crystal  system  theory  remark  log10 of the rate constant of the reaction from the adsorbed state in s⁻¹ (250 °C)
SiOCH model surface of methylated a-SiO2 (2.8 Si-CH3/nm², 1.4 OH/nm²)  reaction OctPO3H2 → C8H18O3P* + H* (by O-H scission, opening one of the surface's Si-O bonds; OctPO3H2 = octylphosphonic acid), 2.90 nm² surface unit cell, gas-phase pressure of 10 Pa  transition-state theory on ωB97M-V//r2SCAN+rVV10  r2SCAN+rVV10 missed its lab check on sticking probabilities; one patch of a glass that a learned potential made; the slab may have a lower form; with estimated vibrations  -2.0
amorphous Si3N4 with 4.3 NH2 and 4.3 NH per nm²  reaction [C2H3O2]* + HfCp(NMe2)3 → NMe2* + [C2H3O2]Hf(C5H5)(NMe2)2 (HfCp(NMe2)3 = (cyclopentadienyl)tris(dimethylamido)hafnium) at a full inhibitor layer of acetic acid (bound by AcOH + NH2* → C2H3O2* + NH3; 4.3 per nm²), 1.16 nm² cell, gas at 10 Pa  transition-state theory on rev-vdW-DF2//r2SCAN+rVV10  not checked against measurements; a higher saddle may lie on the way; its edge-sharing tetrahedra may be unusually reactive; one patch of a glass that a learned potential made; the slab has a lower form; with estimated vibrations  -22.5